potassium lanthanum sulfide (11-20) (R-3m), 12.7 Å thick film
functional: GGA-PBEsol
E_vac − E_CBM: 2.10 eV

TlHBr2, (100) surface slab, ≈7-Å-thick layer, indices in the ordered crystal's lattice basis
functional: BEEF-vdW
E_vac − E_CBM: 3.36 eV

Cd4HgS3Te2 (010) (Cm), 4.3 Å thick film
functional: r2SCAN meta-GGA
E_vac − E_CBM: 3.55 eV

GaSF (Pnnm), freestanding sheet, 2L
functional: rVV10
E_vac − E_CBM: 5.37 eV